DFT results

| Formula | Symmetry | Theory | Result |
|---|---|---|---|
| monoclinic NaFeNbS3 | P2_1/m, No. 11 | r2SCAN | average Bader volume per Na atom 9.4 Å3; average Bader volume per Fe atom 11.5 Å3; average Bader volume per Nb atom 12.6 Å3; average Bader volume per S atom 26.0 Å3 |
| monoclinic C11H12ClN | P2_1, No. 4 | r2SCAN+rVV10 | distance to the convex hull 131 meV/atom; atomization energy per atom 4.90 eV per atom; density ρ 1.36 g/cm³ |